Calculated properties

We ran r2SCAN on the 119Sn Mössbauer spectrum of CdSnTeO6 (P321) and found that its isomer shift (IS) at the Sn site relative to CaSnO3 or SnO2 is 0.09 mm/s, its Sn Mössbauer ΔEQ is 0.21 mm/s, its EFG Vzz (Sn) is -2.50 ×10²¹ V/m² and its quadrupole asymmetry parameter for tin is 0.39.